Simulation summary

| Compound | Symmetry | Method | Remark | Energy of mixing from Pb2SnS3 and Cd2SnS3 in the Pmmn structure [meV/atom] |
|---|---|---|---|---|
| Cd$_{3}$PbSn$_{2}$S$_{6}$ | No. 6 | PET-MAD-S 1.6 (machine-learned potential) | doubtful: the cell and its end members may not have kept one structure | 6.128 |